Calculated properties

Calculations on Y6RhTe5 in C2/m with r2SCAN+rVV10 yield a ΔEf of -1.5 eV per atom.
Calculations on PtGaSi in F-43m, No. 216 with r2SCAN yield a ΔEf of -0.5 eV per atom.
With r2SCAN+rVV10, we obtain for GaAlS3 in P-3m1 a ΔEf of -1.0 eV per atom.
Calculations on Sc11Ni8Bi11 in C2, No. 5 with r2SCAN+rVV10 yield a ΔEf of -0.7 eV per atom.
With r2SCAN, we obtain for Sr2MgTaO5F in Cm a ΔEf of -3.4 eV per atom.
Calculations on ZnWN2 in R3m with r2SCAN yield a ΔEf of -0.4 eV per atom.
With r2SCAN+rVV10, we obtain for Y3Ge5Br in I-4m2, No. 119 a ΔEf of -0.9 eV per atom.
With r2SCAN, we obtain for SrBeBiH in R-3m, No. 166 a ΔEf of -0.6 eV per atom.